Crystal & Space group & Theory & Result \\
\hline
HfCa₂O₄ & Pbam & r²SCAN & temperature derivative of the conduction band minimum energy at room temperature without thermal expansion -0.29 meV/K; zero-point renormalization of the conduction band minimum at fixed lattice parameters -210 meV; CB edge energy shift ΔE_c at room temperature excluding lattice expansion -251 meV \\
Mg₅CaS₆ & C2/m & r²SCAN & temperature derivative of the conduction band minimum energy at room temperature without thermal expansion -0.18 meV/K; zero-point renormalization of the conduction band minimum at fixed lattice parameters -78 meV; CB edge energy shift ΔE_c at room temperature excluding lattice expansion -105 meV \\
ordered Mg₀.₁₂₅Zn₀.₈₇₅Se & F4̄3m & r²SCAN & valence band edge slope dE_v/dT at room temperature with fixed lattice parameters 0.18 meV/K; zero-point shift ΔE_VBM without lattice expansion 42 meV; valence band edge shift at room temperature (fixed lattice) 80 meV \\
CaRb₂H₄ & I4/mmm & r²SCAN & valence band edge slope dE_v/dT at room temperature with fixed lattice parameters 0.44 meV/K; zero-point shift ΔE_VBM without lattice expansion 441 meV; valence band edge shift at room temperature (fixed lattice) 515 meV \\
β-magnesium molybdate & - & r²SCAN & valence band edge slope dE_v/dT at room temperature with fixed lattice parameters 0.63 meV/K; zero-point shift ΔE_VBM without lattice expansion 371 meV; valence band edge shift at room temperature (fixed lattice) 483 meV \\
WSc₂O₆ & P4₂/mnm & r²SCAN & temperature derivative of the conduction band minimum energy at room temperature without thermal expansion -0.07 meV/K; zero-point renormalization of the conduction band minimum at fixed lattice parameters -251 meV; CB edge energy shift ΔE_c at room temperature excluding lattice expansion -253 meV \\
CdMgSi₂As₄ & I4̄ & r²SCAN & valence band edge slope dE_v/dT at room temperature with fixed lattice parameters 0.16 meV/K; zero-point shift ΔE_VBM without lattice expansion 28 meV; valence band edge shift at room temperature (fixed lattice) 60 meV \\
barium zinc tungstate (Ba₂ZnWO₆) & Fm3̄m & r²SCAN & temperature derivative of the conduction band minimum energy at room temperature without thermal expansion -0.26 meV/K; zero-point renormalization of the conduction band minimum at fixed lattice parameters -237 meV; CB edge energy shift ΔE_c at room temperature excluding lattice expansion -276 meV \\
ordered ZnSe₀.₇₅S₀.₂₅ & P4̄3m & r²SCAN & valence band edge slope dE_v/dT at room temperature with fixed lattice parameters 0.16 meV/K; zero-point shift ΔE_VBM without lattice expansion 39 meV; valence band edge shift at room temperature (fixed lattice) 71 meV \\
AlCdAsSe & R3m & r²SCAN & valence band edge slope dE_v/dT at room temperature with fixed lattice parameters 0.21 meV/K; zero-point shift ΔE_VBM without lattice expansion 39 meV; valence band edge shift at room temperature (fixed lattice) 85 meV \\
Ti₃PbO₇ & P2₁/m & r²SCAN & temperature derivative of the conduction band minimum energy at room temperature without thermal expansion -0.12 meV/K; zero-point renormalization of the conduction band minimum at fixed lattice parameters -262 meV; CB edge energy shift ΔE_c at room temperature excluding lattice expansion -278 meV \\
half-Heusler YNiBi & F-43m & r²SCAN & valence band edge slope dE_v/dT at room temperature with fixed lattice parameters 0.07 meV/K; zero-point shift ΔE_VBM without lattice expansion 8 meV; valence band edge shift at room temperature (fixed lattice) 23 meV \\